| compound | space group | functional | maximum spin moment within an atomic sphere [μ_B] |
|---|---|---|---|
| Hf3TiCr8 | P3m1 | r2SCAN | 1.38 |
| ZnVSF5 | P-1 | r2SCAN+U | 1.46 |
| Hf2ZrCo | Cmcm | r2SCAN | 0.84 |
| Gd2B3C2 | Cmmm | r2SCAN | 6.99 |